{"formula": "ZnO", "sg": "P63mc", "case": "wurtzite structure, in biaxial tension in (0001), equal strains in the plane, free along its normal", "xc": "r2SCAN meta-GGA", "remark": "not checked against measurements", "biaxial σ_ideal (true stress, first peak) [GPa]": 10.2, "biaxial engineering strain at peak stress [%]": 6, "ideal biaxial strength normalised to the biaxial modulus (σ_max/M)": 0.045}